First-principles data

r2SCAN+rVV10 predicts that H2 adsorbed on TiN(111), with a full layer of O in the places of the next N, and H on one O in three, carrying the product of O-H* + RuCpEt(CO)2 → O-RuEt(CO)2* + CpH (lateral cell area: 0.93 nm²) (remark: the precursor's own reaction is doubtful) has a μ_cell(after adsorption) − μ_cell(before adsorption), positive for the positive end outward of 0.00 e Å, a work function change upon adsorption of -0.01 eV, a zero-point energy correction to the adsorption energy of 0.06 eV and a harmonic-limit adsorption entropy at 250 °C, 1 bar of -78 J/(mol K). rev-vdW-DF2//r2SCAN+rVV10 predicts that the reaction C3H7O* + H2 → iPrOH + H* at a full inhibitor layer of isopropanol (bound by iPrOH → C3H7O* + ½ H2; 3.8 per nm²) on clean Ru(0001) (lateral cell area: 1.57 nm²) (remark: r2SCAN+rVV10 missed its lab check on layers' densities and losses) has a ΔE_rxn (separated reactants → adsorbed products) of -0.27 eV, a reaction energy to the fully separated products, referenced to the separated reactants of 0.30 eV and a by-product desorption energy of 0.57 eV. rev-vdW-DF2//r2SCAN+rVV10 predicts that the reaction [C4H9S]* + Ru(tmm)(CO)3 → [C4H9S]Ru(tmm)(CO)2* + CO (Ru(tmm)(CO)3 = tricarbonyl(trimethylenemethane)ruthenium) at a full inhibitor layer of butanethiol (bound by BuSH → C4H9S* + H*; 4.4 per nm²) on clean (010) surface of orthorhombic NiSi (Pnma, b < a and b < c) (lateral cell area: 1.13 nm²) (remark: not checked against measurements; a higher saddle may lie on the way; from a constrained structure, not a true saddle; the slab has a lower form) has an energy of the transition state with respect to the separated reactants of 2.45 eV and an activation energy Ea referenced to the adsorbed state of 2.93 eV. transition-state theory on optB88-vdW//r2SCAN+rVV10 gives RuO4 adsorbed on hydroxyl-covered (-111) face of monoclinic-phase HfO2 with 2.3 singly coordinated and 2.3 bridging OH species per nm² (lateral cell area: 1.31 nm²) (remark: not checked against measurements) an Arrhenius parameter Ea of molecular desorption at 250 °C of 1.12 eV, a common logarithm of k_des in s⁻¹ for the molecularly adsorbed species leaving intact at 150 °C of 4.4, a common logarithm of k_des in s⁻¹ for the molecularly adsorbed species leaving intact at 250 °C of 7.0, a common logarithm of k_des in s⁻¹ for the molecularly adsorbed species leaving intact at 350 °C of 8.7 and a common logarithm of k_des in s⁻¹ for the molecularly adsorbed species leaving intact at 450 °C of 9.9. transition-state theory on rev-vdW-DF2//r2SCAN+rVV10 predicts that the reaction [C3H9O3Si]* + Ru(tmm)(CO)3 → [C3H9O3Si]Ru(tmm)(CO)2* + CO (Ru(tmm)(CO)3 = tricarbonyl(trimethylenemethane)ruthenium) at a full inhibitor layer of trimethoxy(propyl)silane (bound by Si(nPr)(OMe)3 → SiC6H15O3* + ½ H2; 1.4 per nm²) on clean Co(0001) (in-plane cell area 1.47 nm², pressure of the gas 10 Pa) (remark: not checked against measurements; an upper limit; from a constrained structure, not a true saddle; the final products' energy is unknown; the true top may be higher; with estimated vibrations) has a log10 of the site-normalised net rate (s⁻¹) at 150 °C, parallel reactions not considered of -24.2, a log10 of the site-normalised net rate (s⁻¹) at 250 °C, parallel reactions not considered of -19.9 and a log10 of the site-normalised net rate (s⁻¹) at 350 °C, parallel reactions not considered of -16.8. optB88-vdW//r2SCAN+rVV10 gives the reaction Ru(PhEt)(Et-chd·H)* + H2 → RuH(PhEt)(Et-chd·H)* + H* (with that H on an atom that held the fragment) on β-Si3N4(0001) with 6.0 OH and 6.0 NH per nm², carrying the product of O-H* + Ru(PhEt)(Et-chd) → O-Ru(PhEt)(Et-chd·H)* (1.50 nm² cell) (remark: not checked against measurements; a product has no bond to the surface, and might desorb; other bonds change too; the slab has a lower form) a ΔE_rxn (separated reactants → adsorbed products) of -0.64 eV. r2SCAN+rVV10 gives the reaction Ge-H* + B2H6 → Ge-B2H5* + H2 on dimerized (100) face of Si0.5Ge0.5 (2×1 reconstruction, every dimer atom singly H-terminated) (lateral cell area: 1.22 nm²) (remark: one random arrangement of the alloy; other bonds change too) a B-Ge distance of the bond formed in the reaction, in the product geometry of 2.06 Å. transition-state theory on optB88-vdW//r2SCAN+rVV10 predicts that Si(NCO)4 adsorbed on a full inhibitor layer of butanethiol (bound by BuSH → C4H9S* + ½ H2; 6.1 per nm²) on clean Cu(111) (lateral cell area: 1.48 nm²) (remark: not checked against measurements; with estimated vibrations) has a common logarithm of k_des in s⁻¹ for the molecularly adsorbed species leaving intact at 150 °C of 12.4. transition-state theory on r2SCAN+rVV10 gives the reaction Hf(MeCp)2Me(OMe) → Hf(MeCp)2(OMe)* + Me* (Hf(MeCp)2Me(OMe) = methoxo(methyl)bis(methylcyclopentadienyl)hafnium) at a full inhibitor layer of butanethiol (bound by BuSH → C4H9S* + ½ H2; 6.1 per nm²), less one molecule per cell, on clean W(110) (in-plane cell area 1.48 nm², pressure of the gas 10 Pa) (remark: not checked against measurements; from a constrained structure, not a true saddle; the reference layer relaxed to a lower form; with estimated vibrations) a log10(ν / s⁻¹) of the reaction out of the adsorbed state at 250 °C of 9.7 and a log10[k(250 °C)/s⁻¹] for the adsorbed precursor state reacting of -46.0. transition-state theory on r2SCAN+rVV10 gives tricarbonyl(trimethylenemethane)ruthenium adsorbed on NH2/H-terminated Si(100)-(2×1) (one of each per dimer, all NH2 on the same side of the dimer row) (in-plane cell area 1.18 nm², pressure of the gas 10 Pa) (remark: not checked against measurements) a log₁₀ of the equilibrium fractional surface coverage of the undissociated molecule at 250 °C, reactions excluded of -9.1. optB88-vdW//r2SCAN+rVV10 gives tricarbonyl(trimethylenemethane)ruthenium adsorbed on a full inhibitor layer of acetylacetone (enol) (bound by Hacac + OH* → C5H7O2* + H2O; 2.5 per nm²), less one molecule per cell, on model Ru native oxide: disordered RuO2 overlayer on Ru(0001), 3.8 OH per nm² (lateral cell area: 1.57 nm²) (remark: not checked against measurements; its electronic state is in doubt; one patch of a glass that a learned potential made) a molecular adsorption energy (negative if bound) of -1.05 eV. transition-state theory on r2SCAN+rVV10 gives trihydrido(trimethylamine)aluminium adsorbed on a full inhibitor layer of (dimethylamino)trimethylsilane (bound by SiMe3(NMe2) + H* → SiC3H9* + C2H7N; 0.7 per nm²) on methylated amorphous SiO2 with 2.8 × 10¹⁴ Si-CH3/cm² and 1.4 × 10¹⁴ OH/cm² (SiOCH model) (in-plane cell area 1.45 nm², pressure of the gas 10 Pa) (remark: not checked against measurements; one patch of a glass that a learned potential made; the slab may have a lower form; with estimated vibrations) a log₁₀ of the equilibrium fractional surface coverage of the undissociated molecule at 250 °C, reactions excluded of -8.0. transition-state theory on optB88-vdW//r2SCAN+rVV10 gives the reaction [C4H10O3P]* + Ru(tmm)(CO)3 → [C4H10O3P]Ru(tmm)(CO)2* + CO (Ru(tmm)(CO)3 = tricarbonyl(trimethylenemethane)ruthenium) at a full inhibitor layer of butylphosphonic acid (bound by BuPO3H2 + OH* → PC4H10O3* + H2O; 4.7 per nm²) on amorphous Ta2O5 with 4.7×10¹⁴ OH/cm² (in-plane cell area 1.27 nm², pressure of the gas 10 Pa) (remark: not checked against measurements; a higher saddle may lie on the way; from a constrained structure, not a true saddle; one patch of a glass that a learned potential made; the separated products may be too high; the slab has a lower form; with estimated vibrations) a log10 of the site-normalised net rate (s⁻¹) at 150 °C, parallel reactions not considered of -26.0, a log10 of the site-normalised net rate (s⁻¹) at 250 °C, parallel reactions not considered of -21.2 and a log10 of the site-normalised net rate (s⁻¹) at 350 °C, parallel reactions not considered of -17.9. optB88-vdW//r2SCAN+rVV10 gives the reaction MoO2Cl2 → MoOCl2* + O* at a full inhibitor layer of butanethiol (bound by BuSH → C4H9S* + ½ H2; 5.0 per nm²), less one molecule per cell, on Mo(110) with a (2×1) overlayer of 0.5 ML O in threefold hollow sites (lateral cell area: 1.82 nm²) (remark: not checked against measurements; the inhibitors move aside, over an unknown barrier; the reference layer relaxed to a lower form) a ΔE_rxn (separated reactants → adsorbed products) of -1.33 eV. rev-vdW-DF2//r2SCAN+rVV10 gives the reaction Mo(NMe2)3* + H2 → MoH(NMe2)2* + HNMe2 on non-crystalline TiO2 with 4.1 OH groups per square nanometre and Mo(NMe2)3 grafted onto O by amine elimination between Mo(NMe2)4 and a surface O-H group (lateral cell area: 1.46 nm²) (remark: not checked against measurements; a lower path may exist; one patch of a glass that a learned potential made; the precursor's own reaction is doubtful) an activation energy Ea referenced to the adsorbed state of 0.80 eV and an energy of the transition state with respect to the separated reactants of 0.74 eV. r2SCAN+rVV10 predicts that the reaction Ru(EtCp)2 → Ru(EtCp)* + EtCp* (Ru(EtCp)2 = bis(ethylcyclopentadienyl)ruthenium) on amorphous Al2O3 surface with 7.2 F atoms per nm² (lateral cell area: 1.11 nm²) (remark: this method missed its lab check on barriers; an unconfirmed saddle; crowded by its periodic images; one patch of a glass that a learned potential made; the saddle may be that of another motion; the slab has a lower form) has an activation energy Ea referenced to the adsorbed state of 3.51 eV and an energy of the transition state with respect to the separated reactants of 2.24 eV. rev-vdW-DF2//r2SCAN+rVV10 gives an inhibitor layer of butanethiol (bound by BuSH → C4H9S* + ½ H2) on bare (110) face of NiAl (lateral cell area: 0.92 nm²) (remark: r2SCAN+rVV10 missed its lab check on layers' densities and losses) a saturation uptake per unit area, until sites run out or further molecules gain over 0.9 eV less than the first of 6.5 molecules per nm². HSE06-D3(BJ)//r2SCAN+rVV10 predicts that the reaction Co(C5H5)* + H2 → CoH(C5H5)* + H* (with that H on an atom that held the fragment) on Cu2O(100) with 5.6 bridging OH per nm² (a model of copper's native oxide), carrying the product of O-H* + CoCp2 → O-Co(C5H5)* + CpH (lateral cell area: 1.43 nm²) (remark: not checked against measurements; a spin crossing wasn't calculated; the precursor's own reaction is doubtful) has an energy of the transition state with respect to the separated reactants of 0.78 eV. transition-state theory on optB88-vdW//r2SCAN+rVV10 gives the reaction O-H* + Mo(PhEt)2 → O-Mo(PhEt)(PhEt·H)* (Mo(PhEt)2 = bis(ethylbenzene)molybdenum) on wurtzite-structure (B4) CoO(0001) with 5.7 bridging OH per nm², standing in for the native oxide of cobalt (in-plane cell area 1.40 nm², pressure of the gas 10 Pa) (remark: r2SCAN+rVV10 missed its lab check on sticking probabilities; a lower path may exist; the product can fall back, so it assumes a further step that takes 1 s; this method nearly closes the oxide's gap; with estimated vibrations) a log10 of the site-normalised net rate (s⁻¹) at 150 °C, parallel reactions not considered of -10.9, a log10 of the site-normalised net rate (s⁻¹) at 250 °C, parallel reactions not considered of -11.5, a log10 of the site-normalised net rate (s⁻¹) at 350 °C, parallel reactions not considered of -12.0 and a log10 of the site-normalised net rate (s⁻¹) at 450 °C, parallel reactions not considered of -12.3. transition-state theory on optB88-vdW//r2SCAN+rVV10 predicts that the reaction [C5H4N]H* + MoO2Cl2 → [C5H4N]MoO2Cl* + HCl at a full inhibitor layer of pyridine (bound by pyridine → C5H4N* + H*; 2.0 per nm²) on amorphous MoO3 with 4.1 OH/nm² (model of the native oxide on Mo) (in-plane cell area 1.46 nm², pressure of the gas 10 Pa) (remark: not checked against measurements; a structure isn't fully relaxed; from a constrained structure, not a true saddle; its electronic state is in doubt; one patch of a glass that a learned potential made; with estimated vibrations) has a log10 of the site-normalised net rate (s⁻¹) at 250 °C, parallel reactions not considered of 0.4, a log10 of the site-normalised net rate (s⁻¹) at 400 °C, parallel reactions not considered of 2.8 and a log10 of the site-normalised net rate (s⁻¹) at 550 °C, parallel reactions not considered of 2.4. transition-state theory on r2SCAN+rVV10 gives aniline adsorbed on bare TaN(100), cubic phase, distorted (in-plane cell area 1.54 nm², pressure of the gas 10 Pa) (remark: not checked against measurements; a structure isn't fully relaxed; the ideal slab's distortion is peculiar to this cell) a log₁₀ of the equilibrium fractional surface coverage of the undissociated molecule at 250 °C, reactions excluded of 0.0. transition-state theory on HSE06-D3(BJ)//r2SCAN+rVV10 gives H2 adsorbed on a-WO3 (4.1 OH nm⁻²), modelling the native oxide of tungsten, bearing the surface product of O-H* + MoOF4 → O-MoOF3* + HF (lateral cell area: 1.46 nm²) (remark: not checked against measurements; one patch of a glass that a learned potential made; the precursor's own reaction is doubtful) a common logarithm of k_des in s⁻¹ for the molecularly adsorbed species leaving intact at 250 °C of 13.0, a common logarithm of k_des in s⁻¹ for the molecularly adsorbed species leaving intact at 350 °C of 12.9 and a common logarithm of k_des in s⁻¹ for the molecularly adsorbed species leaving intact at 450 °C of 12.8.